First-principles data

Task: estimate the HSE result for Ge2SeTe (Cm) (+3% biaxial strain in the (001) plane, other dimensions held).
Answer: avg. NN distance r_NN 2.674 Å, minimum first-shell distance around Se 2.599 Å and longest Se–X distance (X = first-shell neighbor) 3.331 Å